Within r²SCAN, the (010) surface of CrNbTe$_5$ [P2$_1$/m] (film 5.7 angstroms in thickness) is found to have a magnetic moment of 0.43 μ_B/atom.